DFT results

monoclinic ThTeSeI2 (space group C2/m) by DFT-HSE06 → theoretical 1L band gap 2.39 eV
PaTiCl6 (space group C2/m) by r2SCAN+U+rVV10 → theoretical 1L band gap 1.15 eV, theoretical minimum spin-conserving direct band gap of the monolayer 1.16 eV, theoretical energy gap of an isolated layer including spin–orbit effects 0.96 eV
PtSiBi (space group R-3m) by r2SCAN+rVV10 → theoretical 1L band gap 0.00 eV
orthorhombic NbOF3 (space group Aem2) by DFT-HSE06 → theoretical 1L band gap 4.37 eV